{"compound": "MgCdSn2P2As2", "space_group": "P1", "system": "+3% uniaxial strain along [100], other dimensions held", "method": "PET-OMat-S (machine-learned potential)", "strain energy per atom [meV atom⁻¹]": 5.342, "σ_uniaxial (tensile > 0) [GPa]": 2.055}